DFT results

Calculations on LaCu₂O₄ (space group I4₁/a, no. 88) with GGA-PBEsol yield a mean density of states in a window of roughly ±0.4 eV centred on EF of 0.397 states/eV per atom, a spin polarization ratio near the Fermi energy of 10.06 % and a maximum local spin moment of 0.233 μ_B.